Calculated properties

r²SCAN predicts that scandium monosulfide (P63/mmc) has a rigidity modulus of 65 GPa and an E of 163 GPa.
r²SCAN predicts that MnLaGe2 (Cmcm) has a rigidity modulus of 41 GPa and an E of 104 GPa.
r²SCAN gives TlAsSe2 (P21/c) a rigidity modulus of 7 GPa and an E of 17 GPa.
r²SCAN predicts that SrLa4Pt4 (I4/m) has a rigidity modulus of 21 GPa and an E of 55 GPa.
r²SCAN predicts that Cd2OS (I-42d) has a rigidity modulus of 16 GPa and an E of 46 GPa.
r²SCAN gives OsCr7N16 (Pm) a rigidity modulus of 194 GPa and an E of 461 GPa.
r²SCAN gives Zn3Y2Ge (Pmc21) a rigidity modulus of 59 GPa and an E of 141 GPa.
r2SCAN+rVV10 gives CrSI (Pmmn) a rigidity modulus of 23 GPa and an E of 55 GPa.
r²SCAN gives Cs3AcF6 (P21/c) a rigidity modulus of 7 GPa and an E of 20 GPa.
r²SCAN gives RhFeSb6 (C2/m) a rigidity modulus of 56 GPa and an E of 139 GPa.
r2SCAN+rVV10 gives Cu5RbS3 (Pmma) a rigidity modulus of 14 GPa and an E of 38 GPa.
r²SCAN gives InCuTi (Cmcm) a rigidity modulus of 54 GPa and an E of 140 GPa.
r²SCAN predicts that Zr2CSe MAX phase has a rigidity modulus of 110 GPa and an E of 269 GPa.
r²SCAN gives YSeCl (Pmmn) a rigidity modulus of 13 GPa and an E of 32 GPa.
r2SCAN+rVV10 predicts that PrAgAs2 (Pnma) has a rigidity modulus of 48 GPa and an E of 120 GPa.
r2SCAN+rVV10 predicts that Pt4SrAs6 (C2/c) has a rigidity modulus of 62 GPa and an E of 160 GPa.
GGA-PBEsol predicts that Ga3Ni4Ge (R3) has a rigidity modulus of 74 GPa and an E of 194 GPa.
r2SCAN+rVV10 predicts that KSbP2S6 (P21) has a rigidity modulus of 11 GPa and an E of 27 GPa.
r²SCAN gives Ruddlesden-Popper ZrSr2O4 a rigidity modulus of 73 GPa and an E of 184 GPa.
r2SCAN+rVV10 predicts that TmCl2F (Immm) has a rigidity modulus of 20 GPa and an E of 49 GPa.
r2SCAN+rVV10 gives In3PS3 (P3m1) a rigidity modulus of 20 GPa and an E of 54 GPa.
r2SCAN+rVV10 gives Ba5P4 (Pnma) a rigidity modulus of 19 GPa and an E of 49 GPa.
r2SCAN+U gives ZnNiSi2O6 (C2/c) a rigidity modulus of 63 GPa and an E of 158 GPa.
r2SCAN+rVV10 gives Ga2Ni3Ca (P6/mmm) a rigidity modulus of 71 GPa and an E of 179 GPa.
r2SCAN+rVV10 gives Pt4Cd3In (I4/mmm) a rigidity modulus of 61 GPa and an E of 163 GPa.
GGA-PBEsol predicts that divanadium carbide (P-3m1) has a rigidity modulus of 78 GPa and an E of 210 GPa.
r2SCAN+rVV10 gives Sc4PS2 (Cmcm) a rigidity modulus of 51 GPa and an E of 132 GPa.
r2SCAN+U+rVV10 predicts that ungemachite (K3Na8Fe(NO3)2(SO4)6·6H2O) has a rigidity modulus of 16 GPa and an E of 42 GPa.
r2SCAN+rVV10 gives Zn2NaF5 (Cmcm) a rigidity modulus of 24 GPa and an E of 65 GPa.
r²SCAN predicts that Ag3Pd2Li (P4/mmm) has a rigidity modulus of 32 GPa and an E of 86 GPa.
r2SCAN+rVV10 predicts that Bi2Sb2Te3Se3 (R3m) has a rigidity modulus of 20 GPa and an E of 50 GPa.
r2SCAN+U predicts that CoZnSi2O6 (C2/c) has a rigidity modulus of 58 GPa and an E of 147 GPa.